Simulation summary

low-density amorphous structure of InGaZnO₄ at 4.75 grams per cubic centimetre, O atom (bonded to 2 In and 2 Zn; 3.58 Å from the defect) at interstitial H (charge -1; as a hydroxyl; nearest metals Ga at 2.5 Å, Zn at 2.7 Å, In at 2.8 Å, In at 3.1 Å and In at 3.1 Å)
functional: HSE06 on r2SCAN geometries
remark: such values missed their lab check; a learned potential made the glass; metals trap two of the electrons, and in HSE06 such forms are almost never as stable as charge +1; includes a lasting rearrangement of the glass; the sign means little, as η is near 1
C_Q(¹⁷O): 2.05 MHz